Calculated properties

We ran DD-PBE0 on B substituting for Si at the Σ5 (310)[001] symmetric tilt grain boundary in diamond-cubic Si (charge -1, one solute atom per 0.94 nm²) (remark: not checked against measurements; no finite-size charge correction) and found that its lowest segregation energy, referenced to a substitutional site in bulk Si (negative values favour segregation) is -0.19 eV.